Compound	Symmetry	Case	Theory	Remark	Result	measured
SmSeO3Cl	Pnma	(010) surface, 3.6 Å film	HLE17	-	total magnetic moment per atom 0.8 μ_B/atom	-
Ca4Ru4B3C	I4mm	-	DFT (LDA)	doubtful: it includes the strain energy of another functional's geometry	excess enthalpy over a mechanical mixture of P4/nmm CaRuB and P4/nmm CaRuC -1.101 meV/atom	-
Nb6Cr7	R-3m	-	DFT-r2SCAN	-	lattice constant a 4.898 angstrom; unit-cell parameter c 27.50 angstrom; calculated density 8.033 g/cm3; average nearest-neighbor distance 2.579 angstrom; shortest interatomic distance 2.429 angstrom	-
CaO2	Pna21	(100) surface, 10.5 Å thin film	MACE-MPA-0 (machine-learned potential)	-	surface formation energy 1.3 J/m2	-
SrAl4O7	C2/c	Na dopant on a Sr site, substitution level 1/4	N12	doubtful: it includes the strain energy of another functional's geometry	substitution energy 5.0 eV	-
Li6CuB4O10	P1	-	AM05	-	largest atomic spin magnetic moment 0.578 Bohr magnetons	-
Ta3RuSe8	Cm	Sb dopant on a Se site (site 3 of 4), substitution level 1/16	r2SCAN+rVV10	-	lattice constant a 6.765 angstrom; b 26.16 angstrom; unit-cell parameter c 3.459 angstrom; ⟨dNN⟩ (dopant site, 3-fold coordination) 2.840 angstrom; volumetric strain based on volume per atom 1.920 %	-
SrZn11	I41/amd	Au dopant on a Zn site (site 1 of 3), substitution level 1/22	DFT-PBEsol	-	density of states within about 0.4 eV of the Fermi energy 0.206 states/eV per atom	-
AgRh5Co6Al4	Cm	-	DFT-r2SCAN	doubtful: it relaxed to a cell whose proportions differ from the given one's by over 8%	formation energy -0.4 eV/atom	-
Ba6AgN	R-3	neutral missing Ba atom, 32-atom cell, μi = μi(pure element)	SevenNet-l3i5 (machine-learned potential)	-	energy of formation 0.4 eV	-
LaRuGe	P4/nmm	(100) surface, 12.9 Å thin film	DFT (LDA)	-	vacuum work function 3.4 eV	-
ordered In0.5Al0.5S	C2	(100) surface, 20.0 Å thin film	HSEsol	-	calculated minimum direct energy gap 1.600 eV	-
Mg2Cr2O7	-	slab cut parallel to the (110) plane, roughly 15 angstroms thick, using the ordered phase's crystallographic axes	HISS	doubtful	E_vac − E_VBM 6.0 eV	-
Ca4SnGeTe6	C2/m	-	vdW-DF2	doubtful	conduction-band effective mass 0.15 m_0	-
La3Ni2Si3	Cmcm	(010) surface, 10.9 Å film	DFT-PBEsol	-	density of states within about 0.2 eV of the Fermi energy 0.656 states/eV per atom	-
Ca2Rh3Pt	R-3m	Ni dopant on a Rh site, substitution level 1/12	optB88-vdW	-	density of states within about 0.4 eV of the Fermi energy 0.822 states/eV per atom	-
MnTeMoO6	-	neutral missing O atom (site 3 of 3) in a sheet, simulation box of 36 atoms	HISS	-	calculated largest spacing between adjacent energy levels near the Fermi level 2.532 eV; calculated occupied-unoccupied gap 2.532 eV; total spin moment per cell 20 Bohr magnetons; largest atomic spin magnetic moment 4.461 Bohr magnetons	-
TaWSe4	Pmma	-	r2SCAN+rVV10	-	lattice constant a 12.98 angstrom; b 3.379 angstrom; unit-cell parameter c 5.854 angstrom; calculated density 8.801 g/cm3; average nearest-neighbor distance 2.547 angstrom; mean interlayer distance 6.492 angstrom	W0.50Ta0.50Se2 (alloy, CdCl2 type, R-3m): density 8.999 g/cm³ (powder, X-ray density)
Sc5RhGa4	P4/mmm	(101) surface, 12.9 Å thin film	DFT-r2SCAN	-	average nearest-neighbor distance 2.784 angstrom; z_max − z_min of the slab's atomic positions 12.39 angstrom; shortest interatomic distance 2.499 angstrom	-
ScSbSe2Te	-	S substituting for Te (next to 3 Sb) in a sheet, 1 in 6	DFT-r2SCAN	doubtful	E_vac − E_VBM 5.1 eV	-
Ba4PdAu	C2/c	-	SevenNet-l3i5 (machine-learned potential)	without LO-TO splitting	maximum zone-center phonon frequency (no LO-TO splitting) 105 cm⁻¹	-
Al2InGa3PAs5	R3	-	DFT-PBEsol	-	strong-absorption edge at α = 10 × 10⁴ cm⁻¹ 2.018 eV; reflectance at 589 nm 38.39 %; refractive index at 589 nm 4.177; extinction coefficient κ (λ = 589 nm) 0.564; refractive index at 193 nm 1.068; extinction coefficient κ (λ = 193 nm) 2.564	-
Nb6FeSn	Pm-3	-	PBEsol+DMFT	-	maximum PM-phase persistent d-shell moment 0.857 Bohr magnetons; highest instantaneous on-site magnetic moment of the d electrons 2.102 Bohr magnetons	-
HfNb3O6	R-3	Br substituting for O (3-fold site), 1 in 24	DFT-PBEsol	-	total spin moment per cell 0.998 Bohr magnetons; largest atomic spin magnetic moment 0.180 Bohr magnetons	-